Simulation summary

At the r²SCAN-D4//PBE0-D3(BJ) level, the gas-phase reaction PtCp2 + H2O → PtCp(OH) + CpH (remark: not checked against measurements; the saddle lies below the separated products; the barrier from the reactants' complex may be much higher) shows a one-step barrier height in enthalpy at 298 K with respect to the free reactants of 31.0 kJ/mol.

At the r²SCAN-D4//PBE0-D3(BJ) level, the gas-phase reaction GaMe2(OiPr) → GaMe2(OH) + propene (remark: not checked against measurements) shows a ΔH‡ (298 K), one step of 240.0 kJ/mol.

At the ωB97M-V//PBE0-D3(BJ) level, the gas-phase reaction Hf(iPr)(NMe2)3 → HfH(NMe2)3 + propene (remark: not checked against measurements) shows a ΔH‡ (298 K), one step of 135.6 kJ/mol, a Δ‡G (one step, 298 K, 1 bar) of 140 kJ/mol, a Δ‡G (one step, 500 K, 1 bar) of 142 kJ/mol and a Δ‡G (one step, 700 K, 1 bar) of 145 kJ/mol.

At the PW6B95-D3(BJ)//ωB97X-D3(BJ) level, the gas-phase reaction Hf(CH3O)3Cp + Si(NH2)4 → Hf(NHSi(NH2)3)(CH3O)3 + CpH (second reactant: a molecular model of an amino group; surface modeled: silicon nitride) (remark: not checked against measurements; another of the model's groups binds in the highest saddle, which may lie too low) shows a ΔH‡(298 K) relative to separated reactants on the singlet surface of 55.2 kJ/mol.

At the r²SCAN-D4//PBE0-D3(BJ) level, the gas-phase reaction IrCl(PF3)2 + H2 → IrH(PF3)2 + HCl (remark: not checked against measurements; the saddle lies below the separated products; oxidative addition wasn't searched) shows a one-step barrier height in enthalpy at 298 K with respect to the free reactants of 46.2 kJ/mol.

According to PW6B95-D3(BJ)//ωB97X-D3(BJ), the gas-phase reaction CH3CH2OH + SiH(NH2)3 → H2 + Si(NH2)3(OCH2CH3) (second reactant: a molecular model of a hydride on nitride; surface modeled: silicon nitride) (remark: not checked against measurements) has a ΔH‡(298 K) relative to separated reactants on the singlet surface of 101.8 kJ/mol.

According to ωB97M(2)//PBE0-D3(BJ), the gas-phase reaction Al(nPr)3 → AlH(nPr)2 + propene (remark: the same calculation in ωB97M-V missed its lab check) has a ΔH‡ (298 K), one step of 120.8 kJ/mol.

At the PBE0-D3(BJ) level, the gas-phase reaction Ti(NiPr2)4 → Ti(NHiPr)(NiPr2)3 + propene (remark: not checked against measurements) shows a ΔH‡ (298 K), one step of 273.2 kJ/mol and a STS − S_reactants at 298 K and 1 bar, single step of 9 J/(mol K).

At the ωB97M-V//PBE0-D3(BJ) level, the gas-phase reaction ZrH4 + NH3 → ZrH3(NH2) + H2 (remark: not checked against measurements; the reactants first form a complex; the barrier from the reactants' complex may be much higher) shows a one-step barrier height in enthalpy at 298 K with respect to the free reactants of -21.4 kJ/mol, a single-step activation free energy from separated reactants at 298 K and 1 bar of 14 kJ/mol, a single-step activation free energy from separated reactants at 500 K and 1 bar of 39 kJ/mol and a single-step activation free energy from separated reactants at 700 K and 1 bar of 63 kJ/mol.

According to RPBE//PBE0-D3(BJ), the gas-phase reaction Si(CH3)3(OC(CH3)(CHC(CH3)(O))) → Hacac + Si(CH2)(CH3)2 (Hacac: acetylacetone (enol)) (remark: the same calculation in ωB97M-V missed its lab check on main-group barriers) has an enthalpy of activation at 298 K for a single step of 269.6 kJ/mol.

According to r²SCAN-D4//PBE0-D3(BJ), the gas-phase reaction GeH3(NEtMe) → GeH3(NHMe) + C2H4 (remark: not checked against measurements) has a ΔH‡ (298 K), one step of 254.6 kJ/mol.

At the PBE0-D3(BJ) level, the gas-phase reaction Si(OEt)4 + H2S → Si(OEt)3(SH) + EtOH (remark: not checked against measurements; the barrier from the reactants' complex may be much higher) shows a one-step barrier height in enthalpy at 298 K with respect to the free reactants of 108.7 kJ/mol and an activation entropy at 298 K and 1 bar for a single step, relative to separated reactants of -168 J/(mol K).

At the ωB97M-V//PBE0-D3(BJ) level, the gas-phase reaction Sb(OiPr)3 → Sb(OH)(OiPr)2 + propene (remark: not checked against measurements) shows a ΔH‡ (298 K), one step of 243.0 kJ/mol, a Δ‡G (one step, 298 K, 1 bar) of 242 kJ/mol, a Δ‡G (one step, 500 K, 1 bar) of 241 kJ/mol and a Δ‡G (one step, 700 K, 1 bar) of 240 kJ/mol.

According to ωB97M-V//ωB97X-D3(BJ), the gas-phase ligand-exchange reaction Al(C₂H₅)₃ + Si₂H₆ → AlH(C₂H₅)₂ + CH₃CH₂SiH₂SiH₃ (remark: not checked against measurements) has a ΔH‡(298 K) relative to separated reactants on the singlet surface of 79.2 kJ/mol.

According to ωB97M-V//ωB97X-D3(BJ) (ωB97X-V for some structures), the gas-phase reaction Ru(cymene) + Si(OH)(NH2)3 → RuH(OSi(NH2)3)(cymene) (second reactant: a molecular model of a silanol on nitride; surface modeled: silicon nitride; cymene: p-cymene) (remark: not checked against measurements; another of the model's groups binds in the highest saddle, which may lie too low) has a ΔH‡(298 K) relative to separated reactants on the singlet surface of -79.9 kJ/mol.

According to ωB97M-V//ωB97X-D3(BJ), the gas-phase reaction HF + cyclo[OSiH2OSiH2OSiH2OSiH2] → HOSiH2OSiH2OSiH2OSiH2F (second reactant: a molecular model of a siloxane ring of four Si; surface modeled: silica) (remark: not checked against measurements) has a ΔH‡(298 K) relative to separated reactants on the singlet surface of 63.5 kJ/mol.

According to PBE0-D3(BJ), the gas-phase reaction Al(N(CH3)2)2(EtCp) → Al(cyclo[C(CHCH3)CHCHCHCH])(N(CH3)2) + HN(CH3)2 (remark: the same calculation in ωB97M-V missed its lab check on main-group barriers; the saddle lies below the separated products) has an enthalpy of activation at 298 K for a single step of 132.5 kJ/mol and a transition-state entropy relative to reactants at 298 K and 1 bar, one step of -9 J/(mol K).

According to ωB97M-V//ωB97X-D3(BJ), NbF₅ + CH₃ → NbF₄ + CH₃F (abstraction, gas phase) (remark: this method missed its lab check on activation energies) has an enthalpy of activation at 298 K (doublet pathway, from separated reactants) of 103.5 kJ/mol.

According to CCSD(T)//ωB97X-D3(BJ), the gas-phase silylation Zn(C2H5)2 + SiH2Cl2 → Zn(SiHCl2)(C2H5) + C2H6 (remark: not checked against measurements; its basis overbinds saddles with such heavy atoms, so the barrier is probably too low) has a ΔH‡(298 K) relative to separated reactants on the singlet surface of 152.7 kJ/mol.

At the ωB97M-V//ωB97X-D3(BJ) level, the gas-phase protolysis NiCp2 + CH3OH → Ni(CH3O)Cp + CpH (remark: this method missed its lab check on activation energies; the saddle lies below the separated products) shows an enthalpy of activation at 298 K (triplet pathway, from separated reactants) of 94.5 kJ/mol.

At the ωB97M-V//PBE0-D3(BJ) level, the gas-phase reaction InMe2(OtBu) → InMe2(OH) + Me2C=CH2 (remark: not checked against measurements) shows a ΔH‡ (298 K), one step of 249.2 kJ/mol, a Δ‡G (one step, 298 K, 1 bar) of 246 kJ/mol, a Δ‡G (one step, 500 K, 1 bar) of 244 kJ/mol and a Δ‡G (one step, 700 K, 1 bar) of 242 kJ/mol.

According to r²SCAN-D4//ωB97X-D3(BJ), the gas-phase reaction WCl5 + SiF(OH)(OSiH3)2 → W(OSiF(OSiH3)2)Cl4 + HCl (second reactant: a molecular model of a silanol beside a fluoride; surface modeled: silica) (remark: not checked against measurements; strong spin-orbit coupling is left out) has an enthalpy of activation at 298 K (doublet pathway, from separated reactants) of -15.0 kJ/mol.

At the CCSD(T)//PBE0-D3(BJ) level, the gas-phase reaction Al(CH3)2Br → Al(CH2)Br + CH4 (remark: the same calculation in ωB97M-V missed its lab check on main-group barriers) shows an enthalpy of activation at 298 K for a single step of 335.9 kJ/mol.

According to ωB97M(2)//PBE0-D3(BJ), the gas-phase reaction GeMe3(OEt) → GeHMe3 + MeCHO (remark: not checked against measurements) has a ΔH‡ (298 K), one step of 260.1 kJ/mol.

At the r²SCAN-D4//PBE0-D3(BJ) level, the gas-phase reaction BEt3 + H2O → BEt2(OH) + C2H6 (remark: not checked against measurements; the barrier from the reactants' complex may be much higher) shows a one-step barrier height in enthalpy at 298 K with respect to the free reactants of 71.8 kJ/mol.

According to CCSD(T)//PBE0-D3(BJ), the gas-phase reaction SiH3(NSi2H6) → SiH(NSi2H6) + H2 (NSi2H6: disilylamido) (remark: the same calculation in ωB97M-V missed its lab check) has a ΔH‡ (298 K), one step of 258.5 kJ/mol.

At the ωB97M-V level, the gas-phase reaction BH3 → BH + H2 (remark: not checked against measurements) shows a ΔH‡ (298 K), one step of 354.2 kJ/mol, a Δ‡G (one step, 298 K, 1 bar) of 347 kJ/mol, a Δ‡G (one step, 500 K, 1 bar) of 342 kJ/mol, a Δ‡G (one step, 700 K, 1 bar) of 337 kJ/mol and a STS − S_reactants at 298 K and 1 bar, single step of 23 J/(mol K).

According to PBE0-D3(BJ), the gas-phase reaction ZnCl(NEtMe) → ZnCl(NHMe) + C2H4 (remark: not checked against measurements) has a ΔH‡ (298 K), one step of 260.2 kJ/mol and a STS − S_reactants at 298 K and 1 bar, single step of -5 J/(mol K).

At the ωB97M(2)//PBE0-D3(BJ) level, the gas-phase reaction SiH2I2 + H2O → SiHI2(OH) + H2 (remark: not checked against measurements; the barrier from the reactants' complex may be much higher) shows a one-step barrier height in enthalpy at 298 K with respect to the free reactants of 141.1 kJ/mol.

At the r²SCAN-D4//PBE0-D3(BJ) level, the gas-phase reaction Co(iPr-amd)2 → CoH(iPr-amd) + CH3CH(CH3)NC(CH3)NC(CH3)CH3 (iPr-amd: N,N'-diisopropylacetamidinate) (remark: the same calculation in ωB97M-V missed its lab check on main-group barriers; the saddle lies below the separated products) shows an enthalpy of activation at 298 K for a single step of 141.9 kJ/mol.

At the ωB97M-V//ωB97X-D3(BJ) level, the gas-phase oxidative addition of HCl to Co(CO)₂(NO) to form CoHCl(CO)₂(NO) (remark: this method missed its lab check on activation energies; spin-contaminated) shows a ΔH‡(298 K) relative to separated reactants on the singlet surface of 20.6 kJ/mol.

At the ωB97M-V//PBE0-D3(BJ) level, the gas-phase reaction Hf(NHtBu)(NMe2)3 → Hf(NH2)(NMe2)3 + Me2C=CH2 (remark: not checked against measurements) shows a ΔH‡ (298 K), one step of 290.1 kJ/mol, a Δ‡G (one step, 298 K, 1 bar) of 291 kJ/mol, a Δ‡G (one step, 500 K, 1 bar) of 291 kJ/mol and a Δ‡G (one step, 700 K, 1 bar) of 292 kJ/mol.